Calculated properties

Q: What does ωB97M-V//r2SCAN+rVV10 give for the etch step (*Si)2(*SiH)Si(OH) + HBr(g) → (*Si)(*SiH)SiBr(OH) + *SiH (HBr breaking the Si-Si back bond) on (2×1)-reconstructed Si(100) with OH/H-capped dimers (one of each per dimer), every OH on the same side of the row (simulation cell with a 1.18 nm² cross-section parallel to the surface) (remark: not checked against measurements)?
A: The adsorption energy before reaction (negative if bound) is -0.39 eV and the ΔE_rxn (separated reactants → product) is -0.68 eV.

Task: estimate the HSE06-D3(BJ)//r2SCAN+rVV10 result for the etch step (*O)2SiF2 + HF(g) → (*O)SiF3 + *OH (HF breaking the Si-O back bond, with a neighbouring group of the surface as the proton's relay; once the site has reacted with 1 HF) on α-cristobalite SiO2(101) with 4.9 single silanols per nm² (1.63 nm² cell) (remark: not checked against measurements).
Answer: adsorption energy before reaction (negative if bound) -0.55 eV and ΔE_rxn (separated reactants → product) -0.38 eV